| Formula | Space group | System | Method | Remark | Result |
|---|---|---|---|---|---|
| 4H-SiC | - | O_C-Fᵢ pair, 4H host, nearly Cs-symmetric S = 1/2 center at the carbon k site, net charge 0 | HSE | - | net spin on all the C atoms 0.24 electrons; net spin on all the F atoms 0.02 electrons; net spin on all the O atoms 0.01 electrons; net spin on all the Si atoms 0.73 electrons |
| alpha-quartz SiO₂ | P3₂21 | C_O-C_O pair, charge state +1, total spin 1/2, approximate point group C1 | HSE | this charge is never the stable one | net spin on all the C atoms 0.56 electrons; net spin on all the O atoms 0.15 electrons; net spin on all the Si atoms 0.29 electrons |
| cubic diamond (C) | - | Cl_C center, q = +2, S = 1/2, approximately C_3v symmetry | DD-PBE0 on HSE06 geometries | - | net spin on all the C atoms 0.81 electrons; net spin on all the Cl atoms 0.19 electrons |
| monoclinic ZrO₂ | P2₁/c | C_O center, defect charge -1, S = 1/2, O position (4 × Zr, d_avg = 2.21 Å), ~C1 point symmetry | PBEsol on HSE06 geometries | this charge is never the stable one | net spin on all the C atoms 0.64 electrons; net spin on all the O atoms 0.23 electrons; net spin on all the Zr atoms 0.13 electrons |
| β-Si3N4 | P63/m | C on N's site, charge 0, spin 1/2, on the N site with 3 Si at a mean 1.73 Å, about C3h symmetry | r²SCAN on HSE06 geometries | - | net spin on all the C atoms 0.72 electrons; net spin on all the N atoms 0.23 electrons; net spin on all the Si atoms 0.05 electrons |
| diamond cubic Si | Fd-3m | C on Si's site next to Pt on Si's site, charge -1, spin 1/2, about Cs symmetry | PBEsol on HSE06 geometries | - | net spin on all the C atoms 0.02 electrons; net spin on all the Pt atoms 0.14 electrons; net spin on all the Si atoms 0.84 electrons |